DFT results

## hydroxyl-terminated α-Al$_{2}$O$_{3}$(0001) at a bridging OH coverage of 15.3 nm⁻², P atom (in F4P; bonded to 4 F, and to O of the surface) of reacted PF5 (split into F4HOP (with OH from the slab, with no bond to the surface) and F (on Al)), surface concentration Γ = 0.73 nm⁻²
PBEsol ΔSCF on r²SCAN+rVV10 geometries results
remark: not checked against measurements; other products may be lower
XPS chemical shift of P 2p3/2 vs. P bonded to 5 F in PF$_{5}$(g): -3.21 eV

## pristine W(110), Cl atom (bonded to 3 W of the surface) of the adsorbed product of the step MoCl5 → MoCl4* + Cl*, surface concentration Γ = 0.88 nm⁻²
RPBE ΔSCF on r²SCAN+rVV10 geometries results
remark: its lab check passed, but had no case like this; the product may have lower forms
Cl 2p3/2 core-level binding energy relative to E$_{F}$ (calibrated against one experimental peak): 199.56 eV

## beta-Ga2O3 (C2/m), N on O's site next to N on O's site, charge +1, spin 1/2, on the O site with 3 Ga at a mean 1.87 Å and the O site with 3 Ga at a mean 1.87 Å, about C2h symmetry
PBEsol on HSE06 geometries results
remark: this charge is never the stable one
sum of Ga atomic spin populations: 0.10 electrons
sum of N atomic spin populations: 0.69 electrons
sum of O atomic spin populations: 0.21 electrons

## ruthenium (P6$_{3}$/mmc, no. 194), constant hydrostatic P = 8 GPa, tension ∥ [2$\bar{1}$$\bar{1}$0], other σ$_{ij}$ relaxed, σ and ε referenced to the state under P alone
RPBE results
true stress at 13.8% elongation: 29.8 GPa
true stress at 15% elongation: 28.1 GPa

## HF-treated amorphous InGaZnO$_{4}$ (bare before treatment, 7.7 HF/nm² adsorbed), periodic surface cell, 1.16 nm² in area
r²SCAN+rVV10 results
remark: a rebuilt layer, which a real surface needn't reach; one patch of a glass that a learned potential made
q_O from Bader analysis before modification, averaged over surface O that will bond to 1 added H: -1.24 e
final-state mean Bader charge of surface oxygen bonded to 1 added H: -1.25 e
mean length of the intact back bonds to Ga, In, Zn before the modification (surface O bonded to 1 H of the added atoms): 1.910 Å
mean length of the intact back bonds to Ga, In, Zn after the modification (surface O bonded to 1 H of the added atoms): 2.000 Å

## 4H-silicon carbide, substitutional Sr impurity at the C site, lattice site of multiplicity 2 and Wyckoff letter a, bonded to 4 Si, bond lengths averaging 1.89 Å
G₀W₀@r²SCAN + r²SCAN relaxation energies results
remark: a lower state may be missing; an unsure finite-size correction; the host's gap may be too narrow; a doubtful quasiparticle; not converged with the cell's size; not checked against measurements
triple donor level (+2/+3) above E$_{v}$: 1.58 eV

## MoOF(ads) on Mo(321)
detailed balance with unit sticking on rev-vdW-DF2 results
remark: this method missed its lab check on binding energies
log10 of the desorption rate constant in s⁻¹ at 200 °C: -49.2
log10 of the desorption rate constant in s⁻¹ at 300 °C: -37.4
log10 of the desorption rate constant in s⁻¹ at 400 °C: -29.1

## MoZrSi (Pnma, no. 62), relaxed using the r2SCAN functional, b the shortest axis and c the longest
PBEsol results
Sharvin conductance per unit area through the (001) plane: 0.370 ×10¹⁵ S/m²
Sharvin conductance per unit area through the (100) plane: 0.416 ×10¹⁵ S/m²
Sharvin conductance per unit area through the (010) plane: 0.335 ×10¹⁵ S/m²
Sharvin conductance per unit area through the (110) plane: 0.350 ×10¹⁵ S/m²
Sharvin conductance per unit area through the (101) plane: 0.396 ×10¹⁵ S/m²
Sharvin conductance per unit area through the (011) plane: 0.333 ×10¹⁵ S/m²

## 7 at.% F-doped silica glass (SiOF) modeled as Si$_{36}$F$_{8}$O$_{68}$, reaction Si-F + HCl → Si-Cl + HF of one molecule with one Si-F bond, at one 1.58 Å Si–F bond selected for a low product energy, attacked Si coordinated by 1 F and 3 O, leaving F by 1 Si
r²SCAN+rVV10 results
remark: barely checked against measurements; the glass is a bond-switching model; probably about 0.2 eV too low, to judge by coupled cluster on molecules
E$_{TS}$ (vs. free gas + empty glass): 1.47 eV
energy barrier relative to the most stable pre-reaction complex at the bond: 1.86 eV

## second transition state in the aqueous cleavage of the Si-O bond of Si(OH)3-OAl(OH)3⁻ (a cluster model of a silicate of Al) by OH⁻, 3 further explicit waters, etchant at 1 mol/L, associative path; at this point: H transfer
B3LYP-D4/C-PCM results
remark: continuum solvation is poor at so high a charge
silicon–oxygen separation along the bond to the leaving group: 1.891 Å
imag. freq. (abs. value): 352 cm^-1

## SiOCH, modeled as methylated amorphous SiO$_{2}$ with 2.8 Si-CH$_{3}$ and 1.4 OH per nm², 1-hexene adsorbed, surface cell area 1.45 nm², p = 10 Pa
transition-state theory on rev-vdW-DF2//r²SCAN+rVV10 results
remark: not checked against measurements; one patch of a glass that a learned potential made; the slab may have a lower form
log10(θ) at adsorption-desorption equilibrium for the intact molecule, 250 °C, reactions ignored: -7.6

## gas-phase dissociation InMe(OMe)2 → InMe(OMe) + OCH3
ωB97M-V//ωB97X-D3(BJ) results
remark: not checked against measurements
bond cleavage energy at 0 K: 3.06 eV

## a free-standing (001) film of 6 cation layers cut from monoclinic (P21/c) HfO2, in-plane lattice relaxed, with areas as cut, bare
one-shot HSE06 on r²SCAN+rVV10 orbitals and geometries results
remark: not checked against measurements; the k-mesh can miss a band edge
average bulk-based EA of the two surfaces: 3.03 eV

## Ni(iPr-dad) adsorbed on Ni(111), iPr-dad: 1,4-diisopropyl-1,4-diazabutadiene
rev-vdW-DF2 results
shortest bond from adsorbate Ni to surface Ni: 2.26 Å
smallest bond length between N of the adsorbate and Ni of the surface: 1.90 Å
smallest bond length between C of the adsorbate and Ni of the surface: 2.02 Å
longest C–C bond in the adsorbed species: 1.53 Å
maximum Ni-N bond length within the adsorbate: 1.94 Å
maximum C-N bond length within the adsorbate: 1.50 Å

## sublimation 1/2 Ga2(tBu-dad)2H2(s) → GaC10H21N2(g), molecular crystal, sp. gr. P21/c, Z$_{prim}$ = 2, one ordered configuration of the disordered crystal
PBE0-D4//rev-vdW-DF2 results
remark: the same calculation in rev-vdW-DF2 missed its lab check on differences between like compounds
static sublimation energy without vibrational contributions: 127.2 kJ mol⁻¹
molar enthalpy of sublimation at T = 298 K, taken as the electronic sublimation energy minus 2RT: 122.2 kJ mol⁻¹

## c-silicon, complex formed by substitutional Zn and substitutional Pt, overall spin moment 0 μB when the defect charge is 0, 1 μB when it is -1
r2SCAN results
remark: such barriers missed their lab check, and real ones can be far lower
classical electron-capture energy barrier from the crossing of the configuration-coordinate curves, initial charge 0: 0.01 eV
Marcus barrier for electron capture in charge state 0: 0.01 eV
Marcus barrier for hole capture in charge state -1: 1.12 eV

## Nb_Mo in free-standing monolayer 2H-MoSe$_{2}$
r²SCAN+rVV10 results
equilibrium charge state at midgap: -1 e

## cubic boron nitride, substitutional H impurity at the N site
DD-RSH-CAM results
free-to-bound emission linewidth at 300 K (hole capture in charge state +1): 0.96 eV

## surface step CH$_{2}$C(N)CH$_{2}$O* + O* → CH$_{2}$C(N)CHO* + OH* on the (111) face of copper
r²SCAN+rVV10//rev-vdW-DF2 results
remark: not checked against measurements
reaction energy with each species adsorbed separately: -0.34 eV

## ZrO2/SiO2 on Si(001), mean line of the regular Si atoms inside the Si in a stack
PBEsol on HSE06 geometries results
remark: one small model of the interface; the frozen core made Si's shifts 12% too large in test molecules
standard deviation of per-atom Si 2p shifts in the initial-state approximation: 0.07 eV

## ruthenium aluminide (Pm$\bar{3}$m, no. 221), interstitial O-O pair, CsCl type structure, 108-site supercell, 2.38 Å apart, sharing 1 host neighbour, each O beside 2 Al and 2 Ru
r2SCAN results
change in relaxation volume upon pair formation: 0.8 Å³
largest displacement among the host lattice atoms: 0.36 Å
partial charge on oxygen from Bader analysis: -1.40 e
shortest O-Al interatomic distance: 1.78 Å

## gas-phase dissociation Al(NMe3) → Al + NMe3
B2GP-PLYP-D3(BJ)//ωB97X-D3(BJ) results
remark: not checked against measurements
bond cleavage energy at 0 K: 0.65 eV

## the gas-phase reaction Co(OAc)3 → Co(OAc)2 + OAc
ωB97M-V//PBE0-D3(BJ) results
remark: not checked against measurements; the functionals disagree widely
BDE at 298 K: 220.9 kJ mol⁻¹
Gibbs free energy change of the reaction at 298 K and 1 bar: 151 kJ mol⁻¹
Gibbs free energy change of the reaction at 500 K and 1 bar: 104 kJ mol⁻¹
Gibbs free energy change of the reaction at 700 K and 1 bar: 58 kJ mol⁻¹

## SiH$_{2}$Cl$_{2}$ adsorbed at the bare (110) facet of GaAs, adsorbed without dissociation, 0.74/nm²
r²SCAN+rVV10 results
remark: at best metastable, as a reacted form is lower in r2SCAN+rVV10
net Bader charge of the adsorbate: -0.03 e
vacuum-level change caused by the adsorbate: -0.14 eV